Computed values

r2SCAN ΔSCF on r2SCAN+rVV10 geometries gives a surface O atom (bonded to 2 H and Al; accepting an H bond from O, donating an H bond to O; 0.2 Å above the adsorbate-free surface's top heavy atom) beside reacted HBr (split into Br (on Al) and H (on O)) on hydroxyl-covered α-Al2O3(1-102) bearing 4.1 bridging and 4.1 terminal OH per nm² (surface coverage 0.82 nm⁻²) (remark: its lab check passed, but had no case like this; other products may be lower) an E_B(O 1s) (adsorbate-free surface E_vac = 0, calibrated to one experimental line) of 538.93 eV, a ΔBE(O 1s) vs. the substrate peak of 3.11 eV, an initial-state O 1s chemical shift referenced to the substrate signal of 1.92 eV and a relaxation contribution to the O 1s chemical shift with respect to the substrate peak of 1.19 eV.

r2SCAN ΔSCF gives a F-for-O substitution next to a La-for-Zr substitution (F_O–La_Zr) in zircon (ZrSiO4) (charge 0, atom: Si with 3 O at 1.59 Å and 1 F at 1.65 Å, 1.7 Å from the defect) (remark: such values missed their lab check; the frozen core may make Si's shifts 10 to 20% too large) a Si 2p core-level shift relative to the perfect crystal of 0.94 eV, a Si 2p initial-state CLS vs. defect-free bulk of 0.80 eV and a final-state term of the Si 2p CLS (referenced to the defect-free bulk) of 0.14 eV.

HSE06 on r2SCAN+rVV10 geometries predicts that polar orthorhombic (Pca21) HfO2 with Gd on 6.25% of the cation sites and compensating vacancies on 1.56% of the O sites ((001) film at -1% biaxial strain, one quasi-random Hf30Gd2O63 cell, uniform polarization reversal with oxygen crossing the cation planes, through Pbcm) (remark: not checked against measurements) has a switching barrier E_b of 181.6 meV per formula unit.

HSE06 hybrid DFT gives a Gd-for-Si substitution (Gd_Si) in alpha-silicon nitride (6c site, 4 nitrogen neighbours, average distance 1.74 Å, chemical potentials fixed at the pure-element values) (remark: the guest's 4f shell is frozen; not checked against measurements) a charge-state -3 formation energy (E_F at the VB maximum) of 16.50 eV.

HSE06 hybrid DFT gives Co on Si's site in 3C-SiC (F-43m) (3C polytype, charge 0, spin 1/2, about Cs symmetry, nucleus: Si with 4 C at 1.87 to 1.89 Å, 3.13 Å from the atom with the most spin, mean of 2 alike) a spin density integrated over the atom's Voronoi cell of 0.012 electrons, a spin-up minus spin-down s occupation in the atom's PAW sphere of 0.003 electrons and an integrated p spin density inside the atomic PAW sphere of 0.006 electrons.

LAK on r2SCAN geometries predicts that an In atom (neighbours O at 2.08, 2.09, 2.10, 2.14 and 2.20 Å; nearest metal In at 3.16 Å; 4.67 Å from the defect) at an O vacancy (charge +1; the missing O was bonded to 2 In and 1 Ga; nearest metals Ga at 1.7 Å, In at 2.3 Å, In at 2.4 Å, In at 3.1 Å and Ga at 3.5 Å) in a-InGaO (In:Ga = 3:1) (remark: not checked against measurements; a learned potential made the glass; the isotropic part lacks core polarization; this form is never the stable one in HSE06) has a ¹¹⁵In Fermi contact hyperfine coupling of 42.8 MHz, a smallest-magnitude eigenvalue of the In-115 hyperfine matrix of 40.4 MHz, a principal value of A(¹¹⁵In) with the second-largest magnitude of 40.9 MHz and a ¹¹⁵In A-tensor principal value (largest by absolute value) of 47.2 MHz.

HSE06 hybrid DFT predicts that a Ga-for-Mg substitution next to a Sc-for-Mg substitution (Ga_Mg–Sc_Mg) in magnesia (lowest formation energy configuration for each q) (remark: not checked against measurements) has a lowest principal value of the force dipole tensor at defect charge q = 0 (positive when it dilates the crystal) of 11.3 eV, an intermediate eigenvalue of the elastic dipole tensor in charge state 0 (positive for lattice expansion) of 15.9 eV and an elastic dipole tensor, max. principal value (q = 0, > 0 for expansion) of 19.9 eV.

binary-encounter-Bethe (BEB) theory on Hartree-Fock orbitals with an ωB97M-V threshold predicts that gaseous Pt(O2CH)2 (name: bis(formato)platinum) (remark: not checked against measurements) has an electron-impact total ionization cross section (TICS) at 10 eV of 0.0329 Å².